First-principles data

We ran rev-vdW-DF2 on the band of the O-H stretch of OH bonded to Si (one mode per cell) at the reacting site before the step O-SiMe3* + SiH(NMe2)3 → O-SiH(NMe2)2* + SiMe3(NMe2) (earlier: SiMe3(NMe2) binds at O-H and loses NMe2 as HNMe2) on low-cristobalite SiO2(101) (single-silanol coverage: 4.9 nm⁻²) (simulation cell of 1.6 nm²) (remark: such values missed their lab check in r2SCAN+rVV10) and found that its ω_harm is 3653 1/cm.